PBEsol gives an AgOF(010) slab (space group C2/m) (film thickness 9.6 Å) an electron affinity of 5.4 eV. HSE06 predicts that the (100) surface of CaAlSiN3 (space group P21) (9.8 Å film) has an electron affinity of 1.1 eV. mBEEF predicts that a K2HF(10-10) slab (space group R-3m) (film thickness 6.7 Å) has an electron affinity of 1.5 eV. MVS gives a sheet of WMoS4 (space group Cm) (1 layer) an electron affinity of 4.3 eV. r2SCAN gives a neutral antimony vacancy defect in a sheet of SbTeCl (cell size N_atoms = 36) (remark: doubtful) an electron affinity of 5.1 eV. HSE06 predicts that a BiInSe3(100) slab (space group Pnma) (film thickness 4.9 Å) has an electron affinity of 4.7 eV. PBEsol predicts that an indium-for-tungsten substitution in a sheet of WMoSSe3 (1/6 substitution) (remark: doubtful) has an electron affinity of 5.2 eV. vdW-DF-C09 predicts that a 2D form of In4SeS3 (remark: doubtful) has an electron affinity of 4.5 eV. PBEsol gives the (11-20) surface of Al4PAs3 (space group P3m1) (6.0 Å film) an electron affinity of 4.5 eV. HSE06 gives the (010) surface of HgZn2S3 (space group Fdd2) (17.6 Å film) an electron affinity of 4.1 eV. r²SCAN+rVV10 gives a sheet of VSe2 (space group R3m) (1 layer) an electron affinity of 5.2 eV. PBEsol gives a Ba2SrSeO6(110) slab (space group Fm-3m) (film thickness 5.9 Å) an electron affinity of 2.7 eV. r2SCAN gives the (11-20) surface of InAl3P2Sb2 (space group P3m1) (10.4 Å film) an electron affinity of 3.9 eV. r²SCAN+SOC gives a Ca2Pd2Bi(100) slab (space group C2/c) (film thickness 9.7 Å) an electron affinity of 2.6 eV. PBEsol predicts that a Ca3CrN3(001) slab (space group Cmcm) (film thickness 7.5 Å) has an electron affinity of 3.0 eV. HSE06@PBE gives a sheet of AlSe (space group P63mc) (1 layer) an electron affinity of 3.6 eV. PBEsol gives an InGaAl2P2Sb2(010) slab (space group Cm) (film thickness 10.4 Å) an electron affinity of 4.0 eV. PBEsol gives the (010) surface of Y2PtSi (space group Amm2) (4.0 Å film) an electron affinity of 2.2 eV. r2SCAN gives the (001) surface of SrSnF6 (space group Fm-3m) (4.4 Å film) an electron affinity of 2.6 eV. BLYP predicts that a Ca3Al2Ge4(110) slab (space group C2/m) (film thickness 3.8 Å) has an electron affinity of 2.4 eV. r2SCAN predicts that an AgGaOS(001) slab (space group P21/c) (film thickness 11.6 Å) has an electron affinity of 4.4 eV. r²SCAN+D3(BJ) predicts that a Ga3Al2N2P3(100) slab (space group I-4m2) (film thickness 5.4 Å) has an electron affinity of 4.7 eV. HSE06 gives the (001) surface of Cs2Po5 (space group C2/m) (10.6 Å film) an electron affinity of 2.8 eV. PBEsol gives the (100) surface of YWN3 (space group Ama2) (3.7 Å film) an electron affinity of 3.0 eV. PBEsol gives the (010) surface of Ga5P3As2 (space group Imm2) (9.8 Å film) an electron affinity of 4.3 eV. HSE06 predicts that a bromine-for-iodine substitution in a sheet of Ca2MnI6 (1/24 substitution) has an electron affinity of 2.8 eV. WC gives an Ag2TlAsS4(010) slab (space group I222) (film thickness 10.1 Å) an electron affinity of 4.2 eV. r²SCAN+D3(BJ) gives an In4GaAs2Sb3(100) slab (space group Imm2) (film thickness 8.9 Å) an electron affinity of 3.9 eV. r²SCAN+SOC gives the (100) surface of Tl2ZnF4 (space group I4/mmm) (6.2 Å film) an electron affinity of 3.1 eV. HSE06 gives a Rb2NaIrCl6(11-20) slab (space group P-3m1) (film thickness 7.0 Å) an electron affinity of 2.5 eV. r2SCAN predicts that the (010) surface of In3AlN2As2 (space group Cm) (9.1 Å film) has an electron affinity of 4.6 eV. PBEsol gives a wurtzite CdTe(10-10) slab (space group P63mc) (film thickness 15.8 Å) an electron affinity of 4.1 eV. Experimentally, CdTe (F-43m) has an electron affinity of 4.2 eV.